Computed values

We ran DFT-r2SCAN on tetragonal NaCd2AlS4 (space group No. 121) and found that its electron DOS mass mde is 0.24 m₀, its CB effective density of states at 300 K is 2.9e+18 per cm³, its gap to the next-higher conduction band is 1.52 eV, its effective mass of holes is 1.1 m₀, its hole DOS mass mdh is 1.6 m₀ and its effective density of states in the valence band at 300 K is 5.2e+19 per cm³. We ran r²SCAN+U on tetragonal Mn(VO)2(PO4)2·4H2O (space group No. 87) and found that its H–O nearest-neighbor distance is 0.98 Å, its P–O nearest-neighbor distance is 1.54 Å, its V–O nearest-neighbor distance is 1.61 Å and its Mn–O nearest-neighbor distance is 2.14 Å. When TiCoNiIn (space group F-43m) is calculated with r²SCAN with spin–orbit coupling, the orbital moment per Co atom (M ∥ a) is 0.048 μB and the orbital moment per Ni atom (M ∥ a) is 0.026 μB. We ran r²SCAN+U on monoclinic SrPu(PO4)2 (space group No. 12) and found that its number of electrons in occupied 2p states per O atom is 5.0 and its band center ε_2p − E_VBM of occupied O states is -2.70 eV.